Calculated properties

DFT-r2SCAN gives Al1 As2 B2 P1 (Imm2) (pressure: 10 GPa) a volume per atom of 14.7 Å³ per atom.

MACE-MPA-0 (machine-learned potential) gives Si5C3 (Amm2) (at 16 GPa) a volume per atom of 11.1 Å³ per atom.

DFT-r2SCAN gives baddeleyite-type NbNO (P21/c) a mean interatomic distance between niobium and its 7 nearest neighbouring atoms of 2.096 Å.

rVV10 gives V4C2AsP3 (Pm) a mean density of states in a window of roughly ±0.4 eV centred on E_F of 0.489 states/eV per atom and a highest Gamma-point phonon wavenumber of the calculated cell of 622.9 1/cm.

DFT-r2SCAN predicts that KAlC2O6 (R-3) has an effective mass of electrons of 1.27 m₀.

DFT-PBEsol predicts that Ni1 Pd1 (Pm-3m) (remark: doubtful: the cell is unstable against strain in DFT) has a C11 of 171.5 GPa, a C12 of 204.6 GPa and a C44 of 136.0 GPa.

DFT-r2SCAN gives Ge4 Ni1 Pt1 Y2 Zn2 (C222) a mean density of states in a window of roughly ±0.4 eV centred on E_F of 0.219 states/eV per atom, a highest Gamma-point phonon wavenumber of the calculated cell of 275.8 1/cm and a mixing energy relative to YZnNiGe2 and YZnPtGe2 in the I-4m2 structure of -5.061 meV per atom.

DFT-HSE06 predicts that Nb1 P1 Sb1 W1 (Imm2) (same cell size and shape as NbWAsP) has a calculated energy gap of 0.00 eV.